tetragonal Pt4S (P-421c, no. 114) by LDA (remark: doubtful: it includes the strain energy of another functional's geometry) => formation enthalpy 0.1 eV/atom